Calculations on an O atom (neighbours Ga at 1.83 Å (which has 4 O), Ga at 1.88 Å (4 O), Ga at 1.92 Å (4 O); 2.42 Å from the defect) at an O vacancy (charge +2; the missing O was bonded to 3 Ga; nearest metals Ga at 2.2 Å, Ga at 2.6 Å, Ga at 2.9 Å, Ga at 3.1 Å and Ga at 3.1 Å) in amorphous In-Ga mixed oxide with a molar In-to-Ga ratio of 1:5 (convolved with a 1 eV broadening function, energies calibrated on the observed peak of ZnO) with LAK with a full core hole on r2SCAN geometries (remark: not checked against measurements; a learned potential made the glass) yield an O K-edge absorption cross section at the 1st of 2 peaks of 1.25 Mb and a peak absorption cross section at the oxygen K edge (2nd peak out of 2) of 0.35 Mb.
Calculations on the reaction HF(g) → HF(surface, split or whole) on 4H-SiC(000-1), with one H on each top C atom, after adsorbing 3.1 HF per nm² (0.98 nm² cell) with HSE06//r2SCAN+rVV10 (remark: r2SCAN+rVV10 missed its lab check on metals; a rebuilt layer, which a real surface needn't reach; on the hexagonally stacked one of this polytype's two terraces) yield an integral reaction energy at this coverage, averaged from zero coverage of -1.09 eV and an average reaction energy from 2.0 per nm² to this coverage of -1.98 eV.
With RPBE//r2SCAN+rVV10, we obtain for the reaction I(g) → I(surface) on I-covered InP(110) at a coverage of 10.9 I atoms/nm², starting from the clean surface (1.47 nm² surface cell) (remark: r2SCAN+rVV10 missed its lab check on metals; a rebuilt layer, which a real surface needn't reach) an integral reaction energy at this coverage, averaged from zero coverage of -1.47 eV.
With DD-PBE0, we obtain for H interstitial in amorphous Ga2O3 (180-atom model no. 8, EF = E_CBM, chemical potential from ½H2) (remark: a learned potential made the glass; not checked against measurements) a formation energy of a hydroxyl with two nearby trapped electrons at the most stable site in charge state -1 of -0.23 eV.